First-principles data

We ran PBE on Al8AsP3Sb4 [R3m, No. 160] (uniaxial [11-20] strain of +3%) (remark: doubtful: it includes the strain energy of another functional's geometry) and found that its energy relative to the unstrained cell is 1.101 meV/atom. When MgZnO2 [P3m1] (+2% uniaxial strain along [0001]) is calculated with PBEsol, the energy relative to the unstrained cell is 1.510 meV/atom and the uniaxial stress, positive in tension is 2.395 GPa. We ran MACE-MPA-0 (machine-learned potential) on Ga2InP3 [I-4m2, No. 119] (-3.6% strain along [100], no Poisson relaxation) and found that its energy relative to the unstrained cell is 13.01 meV/atom and its uniaxial stress, positive in tension is -5.185 GPa. We ran MACE-MPA-0 (machine-learned potential) on C14 Mn2Ta (-3% (10-10) biaxial strain) and found that its energy relative to the unstrained cell is 21.72 meV/atom and its mean in-plane stress, positive in tension is -9.525 GPa. We ran r²SCAN on AlO6ScY2 [P-6m2, No. 187] (+1% (0001) biaxial strain) and found that its energy relative to the unstrained cell is 2.048 meV/atom and its mean in-plane stress, positive in tension is 2.542 GPa. We ran PBE on BaCaO6Ti2 [Pmm2, No. 25] (uniaxial [010] strain of +1.5%) and found that its energy relative to the unstrained cell is 1.420 meV/atom and its uniaxial stress, positive in tension is 2.230 GPa. When KNbO3 [Amm2] (+1.5% shear strain between [100] and [010]) is calculated with rSCAN, the energy relative to the unstrained cell is 0.748 meV/atom and the shear stress is 1.429 GPa. We ran PET-OMAD-S (machine-learned potential) on In4SbP3 [P-43m] (+1.5% biaxial strain in the (001) plane) and found that its energy relative to the unstrained cell is 2.809 meV/atom and its mean in-plane stress, positive in tension is 1.049 GPa. When Al2Ga3InN6 [P-4m2, No. 115] (+1.5% (001) biaxial strain) is calculated with PBE, the energy relative to the unstrained cell is 3.717 meV/atom and the mean in-plane stress, positive in tension is 3.253 GPa. When Cs2PdF6 [Fm-3m] (-2% uniaxial strain along [111]) is calculated with PET-OMAD-S (machine-learned potential), the energy relative to the unstrained cell is 0.445 meV/atom and the uniaxial stress, positive in tension is -0.359 GPa. We ran PBE on Al4P3Sb [R3m, No. 160] (+2% strain along [0001], no Poisson relaxation) and found that its energy relative to the unstrained cell is 3.998 meV/atom and its uniaxial stress, positive in tension is 2.810 GPa. When FeMnNi [Cm, No. 8] (uniaxial [010] strain of -1.5%) is calculated with MEAM (force field), the energy relative to the unstrained cell is 1.495 meV/atom and the uniaxial stress, positive in tension is -2.793 GPa. When Mn5Pt2Re [P4/mmm, No. 123] (-3% (001) biaxial strain) is calculated with SevenNet-l3i5 (machine-learned potential) (remark: doubtful: it relaxed to a cell whose proportions differ from the given one's by over 8%), the energy relative to the unstrained cell is 4.669 meV/atom and the mean in-plane stress, positive in tension is -2.146 GPa. When CoIr2Ru3 [C2/m, No. 12] (+1% (100) biaxial strain) is calculated with PET-OMat-S (machine-learned potential), the energy relative to the unstrained cell is 5.019 meV/atom and the mean in-plane stress, positive in tension is 5.796 GPa. When Au3CdSn [P3m1, No. 156] (strained +3.6% in shear between [11-20] and [0001]) is calculated with SevenNet-0 (machine-learned potential), the energy relative to the unstrained cell is 0.095 meV/atom and the shear stress is 0.058 GPa. When Zn2SiO4 [I-42d] (-0.75% biaxial strain in the (001) plane) is calculated with PET-OMat-S (machine-learned potential), the energy relative to the unstrained cell is 0.541 meV/atom and the mean in-plane stress, positive in tension is -0.950 GPa.